DFT results

When a neutral V_Cd center (4-fold site) in Cd2PI (space group P3m1, No. 156) (36-atom cell, from the pure elements) is calculated with MACE-MPA-0 (machine-learned potential), the formation energy is 0.4 eV.

When a neutral Sb_i center in Na2Ti2Sb2O (space group I4/mmm, No. 139) (35-atom cell, from the pure elements) is calculated with PET-OMAD-S (machine-learned potential), the formation energy is 2.8 eV.